W substituting for Si at the coincidence interface of C54 TiSi2(001) with Si-terminated 3C-SiC(111), substituting on the most compressed Si site, one solute atom per 0.59 nm², matched at 3:7 surface cells, rotated by 10.7°, SiC strained by 1.6% and 1%, with a the shortest axis and c the longest by r²SCAN (remark: not checked against measurements; an idealized interface, with no sites tried inside the SiC) => E$_{seg}$ relative to a substitutional site in bulk TiSi$_{2}$ (negative if bound) -1.77 eV